We ran LDA on the (100) surface of Ni7GaAs2 in I4/mmm (5.4 Å film) (remark: doubtful: it includes the strain energy of another functional's geometry) and found that its surface energy is 1.97 J/m2.
We ran LDA on the (10-10) surface of AuAg<sub>3</sub>Se<sub>2</sub> in R32 (6.3 Å film) (remark: doubtful: it includes the strain energy of another functional's geometry) and found that its surface energy is 0.42 J/m2.
We ran r²SCAN on the (110) surface of La<sub>2</sub>NSeF in C2/m (11.4 Å film) and found that its surface energy is 0.92 J/m2.
When the (110) surface of HfRhCuAl in F-43m (8.8 Å film) is calculated with MACE-MPA-0 (machine-learned potential), the surface energy is 1.56 J/m2.
We ran LDA on the (100) surface of CuScB in Cmcm (6.8 Å film) (remark: doubtful: it includes the strain energy of another functional's geometry) and found that its surface energy is 2.47 J/m2.
When the (110) surface of SnZnBa<sub>2</sub> in Fm-3m (5.8 Å film) is calculated with LDA (remark: doubtful: it includes the strain energy of another functional's geometry), the surface energy is 0.55 J/m2.
We ran EAM (force field) on the (10-11) surface of AgPd<sub>4</sub> in R-3m (7.1 Å film) and found that its surface energy is 1.60 J/m2.
We ran LDA on the (10-10) surface of V<sub>3</sub>Ag<sub>2</sub>S<sub>6</sub>Te in P-62m (4.7 Å film) (remark: doubtful: it includes the strain energy of another functional's geometry) and found that its surface energy is 1.29 J/m2.
We ran SevenNet-l3i5 (machine-learned potential) on the (001) surface of Zr<sub>2</sub>YN<sub>3</sub> in I4/mmm (7.0 Å film) and found that its surface energy is 1.42 J/m2.
We ran LDA on the (110) surface of iron disilicide in P4/mmm (11.4 Å film) (remark: doubtful: it includes the strain energy of another functional's geometry) and found that its surface energy is 2.06 J/m2.
When the (110) surface of Cr<sub>3</sub>Ca<sub>2</sub>O<sub>8</sub> in C2/m (10.2 Å film) is calculated with PET-OMat-S (machine-learned potential), the surface energy is 0.77 J/m2.
When the (100) surface of CuRh in I4<sub>1</sub>/amd (11.1 Å film) is calculated with LDA (remark: doubtful: it includes the strain energy of another functional's geometry), the surface energy is 2.64 J/m2.